Computed values

[r²SCAN+rVV10] Ba4Fe2S4I5 (space group I4/m), at 600 K: frequency below which phonons contribute 50% of κL in 100 nm grains = 40 cm^-1, frequency below which phonons contribute 90% of κL in 100 nm grains = 181 cm^-1
[r2SCAN] La4N2S3 (space group C2/c), at 300 K: frequency below which phonons contribute 50% of κL in 100 nm grains = 51 cm^-1, frequency below which phonons contribute 90% of κL in 100 nm grains = 342 cm^-1
[r²SCAN+U] NiMn2O6 (space group P-31m), at 600 K: frequency below which phonons contribute 50% of κL in 100 nm grains = 129 cm^-1, frequency below which phonons contribute 90% of κL in 100 nm grains = 306 cm^-1
[r²SCAN+rVV10] Ba6ZrS8 (space group Fm-3m), at 600 K: frequency below which phonons contribute 50% of κL in 100 nm grains = 40 cm^-1, frequency below which phonons contribute 90% of κL in 100 nm grains = 102 cm^-1
[r2SCAN] SnP2O7 (space group P21/c), at 300 K: frequency below which phonons contribute 50% of κL in 100 nm grains = 83 cm^-1, frequency below which phonons contribute 90% of κL in 100 nm grains = 325 cm^-1
[r2SCAN] HoAlO3 perovskite, at 600 K: frequency below which phonons contribute 50% of κL in 100 nm grains = 84 cm^-1, frequency below which phonons contribute 90% of κL in 100 nm grains = 479 cm^-1
[r2SCAN] YWN3 (space group Ama2), at 300 K: frequency below which phonons contribute 50% of κL in 100 nm grains = 86 cm^-1, frequency below which phonons contribute 90% of κL in 100 nm grains = 279 cm^-1
[r2SCAN] LiLa2VO6 (space group P-1), at 300 K: frequency below which phonons contribute 50% of κL in 100 nm grains = 76 cm^-1, frequency below which phonons contribute 90% of κL in 100 nm grains = 349 cm^-1
[r²SCAN+rVV10] Ba5In4Te4S7 (space group Imm2), at 300 K: frequency below which phonons contribute 50% of κL in 100 nm grains = 41 cm^-1, frequency below which phonons contribute 90% of κL in 100 nm grains = 103 cm^-1
[r2SCAN] Ca3Sn2O7 (space group Cmc21), at 300 K: frequency below which phonons contribute 50% of κL in 100 nm grains = 81 cm^-1, frequency below which phonons contribute 90% of κL in 100 nm grains = 278 cm^-1
[r2SCAN] Y6SeO12 (space group R-3), at 300 K: frequency below which phonons contribute 50% of κL in 100 nm grains = 84 cm^-1, frequency below which phonons contribute 90% of κL in 100 nm grains = 202 cm^-1
[r2SCAN] BeO (space group P42/mnm), at 600 K: frequency below which phonons contribute 50% of κL in 100 nm grains = 333 cm^-1, frequency below which phonons contribute 90% of κL in 100 nm grains = 556 cm^-1
[r²SCAN+rVV10] La3AgSnSe7 (space group P63), at 300 K: frequency below which phonons contribute 50% of κL in 100 nm grains = 38 cm^-1, frequency below which phonons contribute 90% of κL in 100 nm grains = 89 cm^-1
[r2SCAN] Hf2ZrNi4As4 (space group Pm), at 300 K: frequency below which phonons contribute 50% of κL in 100 nm grains = 61 cm^-1, frequency below which phonons contribute 90% of κL in 100 nm grains = 118 cm^-1
[r2SCAN] Ba3ZrSn2O9 (space group P-3m1), at 600 K: frequency below which phonons contribute 50% of κL in 100 nm grains = 106 cm^-1, frequency below which phonons contribute 90% of κL in 100 nm grains = 298 cm^-1
[r2SCAN] LiCrS2 (space group P-3m1), at 600 K: frequency below which phonons contribute 50% of κL in 100 nm grains = 135 cm^-1, frequency below which phonons contribute 90% of κL in 100 nm grains = 220 cm^-1